Calculated properties

compound, space group, case, theory, remark, result
orthorhombic Ni3Al2, No. 43, -, r2SCAN meta-GGA, -, a-axis lattice constant 8.424 Å; lattice parameter b 11.91 Å; length of lattice vector c 4.601 Å; ρ_calc 6.619 g cm⁻³; mean NN distance 2.417 Å; shortest interatomic contact 2.388 Å
monoclinic Ca6PdAu5, No. 12, "Zr_Ca (next to 6 Au and 2 Pd), 1 out of 18", r2SCAN meta-GGA, -, "a-axis lattice constant 5.062 Å; lattice parameter b 15.20 Å; length of lattice vector c 7.175 Å; ⟨dNN⟩ (dopant site, 8-fold coordination) 2.853 Å; lattice volume change on a per-atom basis -0.533 %"
hexagonal Sc2SnN, No. 194, -, r2SCAN meta-GGA, -, a-axis lattice constant 3.295 Å; length of lattice vector c 14.41 Å; ρ_calc 5.457 g cm⁻³; mean NN distance 2.449 Å; shortest interatomic contact 2.239 Å
LaRhGe, I41md, -, r2SCAN meta-GGA, -, a-axis lattice constant 4.381 Å; length of lattice vector c 14.15 Å; ρ_calc 7.689 g cm⁻³; mean NN distance 2.664 Å; shortest interatomic contact 2.444 Å
monoclinic Nb5W2Mo5, No. 12, -, r2SCAN meta-GGA, -, a-axis lattice constant 9.642 Å; lattice parameter b 4.524 Å; length of lattice vector c 9.667 Å
monoclinic SbS2, No. 12, "Bi_Sb (site 2 of 2), 1 out of 12", r2SCAN+D3(BJ), -, "a-axis lattice constant 15.34 Å; lattice parameter b 3.917 Å; length of lattice vector c 11.57 Å; ⟨dNN⟩ (dopant site, 5-fold coordination) 2.771 Å; lattice volume change on a per-atom basis -0.065 %"
PdAuSn6Sb2, -, "film, in (100) orientation,, film thickness ~12 Å, plane indexed on the ordered lattice", DFT (PBEsol), -, a-axis lattice constant 6.381 Å; lattice parameter b 6.522 Å; mean NN distance 2.798 Å; thickness d from the bottommost to the topmost atom 9.092 Å
tetragonal ZnInAlTe4, No. 82, -, HSE06 hybrid DFT, -, a-axis lattice constant 6.207 Å; length of lattice vector c 11.97 Å
delafossite PdCoO2, -, "Sn_Co, 1 out of 7", r2SCAN meta-GGA, -, "a-axis lattice constant 2.874 Å; length of lattice vector c 17.96 Å; ⟨dNN⟩ (dopant site, 6-fold coordination) 2.038 Å; lattice volume change on a per-atom basis 4.675 %"
La2Cu2GeSn, P-6m2, -, r2SCAN meta-GGA, -, a-axis lattice constant 4.437 Å; length of lattice vector c 8.322 Å
monoclinic CdZn2S3, No. 8, "Al_Cd (site 2 of 2), 1 out of 6", r2SCAN meta-GGA, -, "a-axis lattice constant 14.55 Å; lattice parameter b 3.900 Å; length of lattice vector c 9.361 Å; ⟨dNN⟩ (dopant site, 4-fold coordination) 2.277 Å; lattice volume change on a per-atom basis -0.520 %"
CdSnAsSb, Cc, -, r2SCAN meta-GGA, -, a-axis lattice constant 8.994 Å; lattice parameter b 8.996 Å; length of lattice vector c 7.641 Å; ρ_calc 5.631 g cm⁻³; mean NN distance 2.691 Å; interaxial angle β in the conventional cell 125.3 degrees
orthorhombic Sr2Cu3O5, No. 65, "C_O (site 1 of 3), 10% C doping", r2SCAN meta-GGA, -, "a-axis lattice constant 3.762 Å; lattice parameter b 20.80 Å; length of lattice vector c 3.507 Å; ⟨dNN⟩ (dopant site, 2-fold coordination) 1.826 Å; lattice volume change on a per-atom basis 4.375 %"
Sc3InAl2N6, Pm, "Ga substituting for Al (site 2 of 2), 1 in 8", DFT (PBEsol), -, "a-axis lattice constant 4.454 Å; lattice parameter b 4.429 Å; length of lattice vector c 6.838 Å; ⟨dNN⟩ (dopant site, 6-fold coordination) 2.209 Å; lattice volume change on a per-atom basis 0.437 %"
Ir3Co4, P-1, -, DFT (PBEsol), -, a-axis lattice constant 5.105 Å; lattice parameter b 5.791 Å; length of lattice vector c 6.280 Å; ρ_calc 16.17 g cm⁻³; mean NN distance 2.524 Å; shortest interatomic contact 2.515 Å
cubic Ta3Ni, No. 223, "Sc_Ta, 1 out of 24", r2SCAN meta-GGA, -, "a-axis lattice constant 5.070 Å; ⟨dNN⟩ (dopant site, 14-fold coordination) 2.971 Å; lattice volume change on a per-atom basis 0.304 %"
Zr3AlC2 MAX phase, No. 194, "Se_C, 1 out of 12", r2SCAN meta-GGA, -, "a-axis lattice constant 3.375 Å; length of lattice vector c 19.91 Å; ⟨dNN⟩ (dopant site, 6-fold coordination) 2.544 Å; lattice volume change on a per-atom basis 2.268 %"
Sc3Au2Cu, P4/mmm, -, r2SCAN meta-GGA, -, a-axis lattice constant 3.338 Å; length of lattice vector c 10.01 Å; ρ_calc 8.823 g cm⁻³; mean NN distance 2.876 Å; shortest interatomic contact 2.837 Å
BaCoRhGe2, I-4m2, -, r2SCAN meta-GGA, -, a-axis lattice constant 4.091 Å; length of lattice vector c 12.29 Å; ρ_calc 7.176 g cm⁻³; mean NN distance 2.590 Å; shortest interatomic contact 2.378 Å
Hf3TaRu2, P4/mmm, "W substituting for Hf (13-fold site), 1 in 12", r2SCAN meta-GGA, -, "a-axis lattice constant 3.227 Å; length of lattice vector c 10.15 Å; ⟨dNN⟩ (dopant site, 13-fold coordination) 2.985 Å; lattice volume change on a per-atom basis -1.333 %"
Ga6Te5Se, -, "Hg substituting for Ga (site 2 of 6) in a sheet, 1 in 18", r2SCAN meta-GGA, -, "a-axis lattice constant 4.079 Å; lattice parameter b 23.57 Å; thickness d from the bottommost to the topmost atom 5.259 Å; ⟨dNN⟩ (dopant site, 4-fold coordination) 2.724 Å; relative change in area per atom 1.498 %"
rhombohedral Cd2Zn3O5, No. 166, "Mn_Zn (site 1 of 2), 1 out of 12", r2SCAN meta-GGA, -, "a-axis lattice constant 3.135 Å; length of lattice vector c 38.93 Å; ⟨dNN⟩ (dopant site, 6-fold coordination) 2.175 Å; lattice volume change on a per-atom basis 0.585 %"
InAl3P2As2, P1, -, r2SCAN meta-GGA, -, a-axis lattice constant 4.011 Å; lattice parameter b 6.952 Å; length of lattice vector c 6.969 Å
monoclinic MnTi2S4, No. 12, -, r2SCAN meta-GGA, doubtful, a-axis lattice constant 13.19 Å; lattice parameter b 3.478 Å; length of lattice vector c 6.052 Å; ρ_calc 3.729 g cm⁻³; mean NN distance 2.460 Å; interaxial angle β in the conventional cell 116.5 degrees